Si (C2/m) by r²SCAN => calculated Eg 0.41 eV [observed: Si (diamond, Fd-3m): band gap = 1.14 eV (298 K)]